[GGA-PBE] D022-TiGa3: electronic DOS in a window of about ±0.2 eV centered on the Fermi energy = 0.377 states/eV per atom, average band velocity magnitude at EF = 5.371 10⁵ m/s
[GGA-PBE] anti-rutile Ti2N, +1.2% (001) biaxial strain: electronic DOS in a window of about ±0.2 eV centered on the Fermi energy = 0.494 states/eV per atom, E(ε) − E(0) = 4.560 meV/atom, average in-plane stress (tensile positive) = 5.043 GPa
[MS2] hexagonal NbP (P-6m2, #187): electronic DOS in a window of about ±0.2 eV centered on the Fermi energy = 0.230 states/eV per atom, average band velocity magnitude at EF = 3.178 10⁵ m/s
[r2SCAN+SOC] tetragonal CsO2, +3% (110) biaxial strain: electronic DOS in a window of about ±0.2 eV centered on the Fermi energy = 2.269 states/eV per atom, average band velocity magnitude at EF = 0.803 10⁵ m/s
[LDA] AgZnP (F-43m): electronic DOS in a window of about ±0.2 eV centered on the Fermi energy = 0.099 states/eV per atom
[r2SCAN+rVV10] tetragonal CaIrSi3 (I4mm, #107): electronic DOS in a window of about ±0.2 eV centered on the Fermi energy = 0.363 states/eV per atom
[optB88-vdW] rock-salt TiC (Fm-3m): electronic DOS in a window of about ±0.2 eV centered on the Fermi energy = 0.146 states/eV per atom
[LDA] antiperovskite Sc3InB: electronic DOS in a window of about ±0.2 eV centered on the Fermi energy = 0.977 states/eV per atom